First-principles data

Compound, Symmetry, Functional, Result
IrAlMnO6, P-31c, r2SCAN+U, Mn phonon band center 276 cm^-1; Al phonon band center 395 cm^-1; Ir phonon band center 205 cm^-1; O phonon band center 476 cm^-1
CrGeS3, P21/m, r2SCAN+rVV10, Cr phonon band center 235 cm^-1; Ge phonon band center 153 cm^-1; S phonon band center 252 cm^-1
Bi2PdFeZr2, I-42d, r2SCAN, Zr phonon band center 162 cm^-1; Fe phonon band center 209 cm^-1; Pd phonon band center 149 cm^-1; Bi phonon band center 109 cm^-1
BiMg2SrSb, P3m1, r2SCAN+rVV10, Sr phonon band center 101 cm^-1; Mg phonon band center 210 cm^-1; Bi phonon band center 76 cm^-1; Sb phonon band center 104 cm^-1
strontium cobalt tungstate, P2_1/c, r2SCAN+U, Sr phonon band center 129 cm^-1; Co phonon band center 212 cm^-1; W phonon band center 196 cm^-1; O phonon band center 416 cm^-1
WCrO3, P2_1/c, r2SCAN+U, Cr phonon band center 288 cm^-1; W phonon band center 164 cm^-1; O phonon band center 451 cm^-1
Cu2ZnHfS4, I-42m, r2SCAN, Cu phonon band center 111 cm^-1; Zn phonon band center 141 cm^-1; Hf phonon band center 120 cm^-1; S phonon band center 271 cm^-1
ScPSe2S2, P-1, r2SCAN+rVV10, Sc phonon band center 202 cm^-1; P phonon band center 389 cm^-1; Se phonon band center 140 cm^-1; S phonon band center 252 cm^-1